* Ca3MoN4 (space group Pnma): r2SCAN meta-GGA zz component of the Mo electric-field-gradient tensor in its principal axis system -3.03 ×10²¹ V/m², (V_xx − V_yy)/V_zz at the Mo site 0.44, magnitude of the Mo quadrupole coupling constant 1.61 MHz, highest ν_NQR(Mo) 0.467 MHz